DFT results

[RPBE on rescaled r²SCAN geometries] Cu (No. 225), (111) cleavage with Ir replacing Cu atoms at the fracture plane, 4.52 Ir atoms/nm² (1 per 4 primitive surface cells), charge-neutral supercell, cleaved between atomic layers 2.06 Å apart (remark: not checked against measurements): energy per unit cross-sectional area to cleave into two relaxed surfaces = 2.45 J m-2
[r²SCAN+rVV10 on r²SCAN geometries] Al (No. 225), (111) cleavage with Re replacing Al atoms at the fracture plane, 3.63 Re atoms/nm² (1 per 4 primitive surface cells), charge-neutral supercell, cleaved between atomic layers 2.30 Å apart (remark: not checked against measurements): energy per unit cross-sectional area to cleave into two relaxed surfaces = 2.61 J m-2